DFT results

A (11-20)-oriented surface of rhombohedral ScZrPSe [R3m, rhombohedral] (film 9.2 angstroms in thickness) was studied in HISS, where its calculated bandgap equals 0.00 eV. Within r2SCAN, monoclinic Ba4Sr3Ca2 [C2/m, monoclinic] is found to have a volume per atom of 56.3 Å³/atom. The (110) surface of NbV4Mn5 [P4/mmm] (4.1 Å film) was studied in PBEsol (remark: doubtful), where its surface formation energy equals 3.04 J/m2. rhombohedral HfZr3S8 [R-3m, rhombohedral] was studied in r2SCAN+D3(BJ), where its electron effective mass equals 0.48 m_0. orthorhombic Mg14NiSn [Amm2, orthorhombic] was studied in TM, where its density of electronic states g(E) within roughly 0.4 eV on either side of the Fermi level equals 0.407 states/eV per atom. Within r2SCAN, a (001)-oriented surface of monoclinic Ta10Nb [C2/m, monoclinic] (film 21.3 angstroms in thickness) is found to have a work function φ of 3.74 eV. Within HSE06, a Cl-on-Se substitution (Cl(Se)) (site 1 of 4) in triclinic ZrSn3Se8 [P-1, triclinic] (on 1 of 16 sublattice sites) (remark: doubtful: it includes the strain energy of another functional's geometry) is found to have a substitutional energy of -1.03 eV. Within r2SCAN, the neutral Fe vacancy (V(Fe)) in rhombohedral FeCo3 [R-3m, rhombohedral] (36-atom supercell) is found to have a density of electronic states g(E) within roughly 0.4 eV on either side of the Fermi level of 0.725 states/eV per atom, a spin polarization P close to the Fermi level of -63.03 % and a largest local spin magnetic moment μ_spin of 2.911 μB. The (010) surface of Al2O3 [P21/c] (12.0 Å film) was studied in r2SCAN, where its EA equals 3.58 eV. Measurements on Al2O3 (phase not stated) find an electron affinity of 1.92 eV. Within optB88-vdW, neutral Ir on the Ga site (Ir(Ga)) (site 1 of 2) in tetragonal MgScIr4Ga2 [P4/mmm, tetragonal] (32-atom supercell) is found to have a density of electronic states g(E) within roughly 0.4 eV on either side of the Fermi level of 0.385 states/eV per atom. Within vdW-DF-cx, β-Cr2N is found to have a density of electronic states g(E) within roughly 0.4 eV on either side of the Fermi level of 1.051 states/eV per atom. NbW3CoNi3Ge4 [Pm] was studied in LDA (remark: doubtful: it includes the strain energy of another functional's geometry), where its formation energy referenced to the Pm phases of NbW3Ni4Ge4 and NbW3Co4Ge4 equals 6.093 meV atom⁻¹. Within PBEsol, a (010)-oriented surface of monoclinic PbCdOCl2 [P21/c, monoclinic] (film 6.0 angstroms in thickness) is found to have an EA of 3.54 eV. A (001)-oriented surface of tetragonal Ga2Al3N5 [I4/mmm, tetragonal] (film 10.3 angstroms in thickness) was studied in HSE03, where its ionization potential equals 5.43 eV. monoclinic Sc6As4TeS [C2/m, monoclinic] was studied in HSE06, where its density of electronic states g(E) within roughly 0.4 eV on either side of the Fermi level equals 0.274 states/eV per atom, its polycrystalline shear modulus in the Voigt-Reuss-Hill approximation equals 61.46 GPa, its aggregate Young's modulus Y (VRH) equals 150.1 GPa, its highest Gamma-point phonon wavenumber of the calculated cell equals 310.4 cm⁻¹, its formation energy referenced to the Immm phases of Sc3As2S and Sc3As2Te equals 5.781 meV atom⁻¹ and its isotropic Poisson ratio (VRH) equals 0.221. A (100)-oriented surface of tetragonal LaZnNiGe2 [I-4m2, tetragonal] (film 4.1 angstroms in thickness) was studied in LDA, where its density of electronic states g(E) within roughly 0.2 eV on either side of the Fermi level equals 0.472 states/eV per atom.